## (1 1 0)-oriented HfZrBi surface [I4mm, tetragonal], 10.6 Å film
TM results
density of electronic states g(E) within roughly 0.2 eV on either side of the Fermi level: 1.170 states/eV per atom

## (1 1 0)-oriented MgScRhZn surface [F4̄3m, cubic], 9.0 Å film
r2SCAN meta-GGA results
density of electronic states g(E) within roughly 0.2 eV on either side of the Fermi level: 0.654 states/eV per atom

## (112̄0)-oriented Ca₂Ni₃CuSi₂ surface [P3m1, trigonal], 4.0 Å film
HSE06 hybrid DFT results
density of electronic states g(E) within roughly 0.2 eV on either side of the Fermi level: 0.483 states/eV per atom

## ZrIrAs [P-62m]
HSE06 hybrid DFT results
density of electronic states g(E) within roughly 0.2 eV on either side of the Fermi level: 0.470 states/eV per atom

## (0 0 1)-oriented Mg₅In₆Al surface [Immm, orthorhombic], 6.8 Å film
DFT (PBEsol) results
density of electronic states g(E) within roughly 0.2 eV on either side of the Fermi level: 0.565 states/eV per atom

## Ta2Nb9 [C2/m], (001) surface, 18.6 Å film
r2SCAN+SOC results
density of electronic states g(E) within roughly 0.2 eV on either side of the Fermi level: 1.313 states/eV per atom

## Cr4N [Fdd2], (010) surface, 9.2 Å film
EV93 results
density of electronic states g(E) within roughly 0.2 eV on either side of the Fermi level: 0.971 states/eV per atom

## (112̄0)-oriented Sc₃HfSn₂C₂ surface [P3m1, trigonal], 8.3 Å film
HSE06 hybrid DFT results
density of electronic states g(E) within roughly 0.2 eV on either side of the Fermi level: 0.260 states/eV per atom